Calculated properties

Within r2SCAN, a thin film exposing the (11-20) face of molybdenum ruthenium germanide (MoRuGe) (slab thickness of about 8 Å, surface indexed in the ordered cell) is found to have a density of states within about 0.2 eV of the Fermi level of 0.826 states/eV per atom.

Ca3IrAl3Si2 (P-62m) was studied in r2SCAN+rVV10 (remark: doubtful), where its density of states within about 0.2 eV of the Fermi level equals 0.656 states/eV per atom.

Within r2SCAN+rVV10, the (101) surface of Ti3MoCo2 (P4/mmm) (11.4 Å film) is found to have a density of states within about 0.2 eV of the Fermi level of 0.980 states/eV per atom.

trigonal intermetallic V2W7 (No. 164) was studied in r2SCAN, where its density of states within about 0.2 eV of the Fermi level equals 0.392 states/eV per atom.

Within rMS-RPBEl, a thin film exposing the (110) face of intermetallic HfPtNiIn (thickness t ≈ 9 Å) is found to have a density of states within about 0.2 eV of the Fermi level of 0.629 states/eV per atom.

A (110) slab of tetragonal nickel boride (NiB) (No. 141) (d_slab = 5.2 Å) was studied in r2SCAN+rVV10, where its density of states within about 0.2 eV of the Fermi level equals 0.422 states/eV per atom.

Within HSE06, tetragonal intermetallic RhCo2Ni2Al5 (No. 123) is found to have a density of states within about 0.2 eV of the Fermi level of 0.251 states/eV per atom, a spin polarisation near the Fermi level of -1.23 % and a largest spin moment on one atom of 1.218 μB.

Within HSE06, a (110) slab of tetragonal intermetallic Zr3Ti2Zn (No. 123) (d_slab = 8.6 Å) is found to have a density of states within about 0.2 eV of the Fermi level of 0.999 states/eV per atom.

Within mBEEF, a (100) slab of tetragonal intermetallic YZrBi (No. 139) (d_slab = 4.3 Å) is found to have a density of states within about 0.2 eV of the Fermi level of 1.659 states/eV per atom.

Within r2SCAN, Ti5Mn4Co (P4/mmm) (remark: doubtful) is found to have a density of states within about 0.2 eV of the Fermi level of 0.751 states/eV per atom, a spin polarisation near the Fermi level of -64.50 % and a largest spin moment on one atom of 2.045 μB.

tetragonal intermetallic Ce2Pd2In (No. 127) was studied in PBEsol+SOC (remark: doubtful), where its density of states within about 0.2 eV of the Fermi level equals 2.798 states/eV per atom and its largest spin moment on one atom equals 0.033 μB.

Measurements on UCu2Ge2 (I4/mmm) find an ordered moment of 1.6 μB (ThCr2Si2 type, for U). Within BEEF-vdW, tetragonal uranium copper germanide (UCu2Ge2) (No. 139) is found to have a density of states within about 0.2 eV of the Fermi level of 0.958 states/eV per atom, a spin polarisation near the Fermi level of 76.49 % and a largest spin moment on one atom of 2.407 μB.

A (11-20) slab of trigonal intermetallic PtNi2Cu3 (No. 156) (d_slab = 6.5 Å) was studied in r2SCAN, where its density of states within about 0.2 eV of the Fermi level equals 0.639 states/eV per atom, its spin polarisation near the Fermi level equals -44.59 % and its largest spin moment on one atom equals 1.116 μB.

Within LDA, NpAu2Si2 (I4/mmm) is found to have a density of states within about 0.2 eV of the Fermi level of 2.087 states/eV per atom, a spin polarisation near the Fermi level of 87.82 % and a largest spin moment on one atom of 3.643 μB.

Within PBEsol, tetragonal strontium nickel antimonide (SrNi2Sb2) (No. 129) is found to have a density of states within about 0.2 eV of the Fermi level of 0.617 states/eV per atom.

Within r2SCAN+rVV10, tetragonal intermetallic CoPtCu (No. 99) is found to have a density of states within about 0.2 eV of the Fermi level of 0.641 states/eV per atom, a spin polarisation near the Fermi level of -46.79 % and a largest spin moment on one atom of 2.101 μB.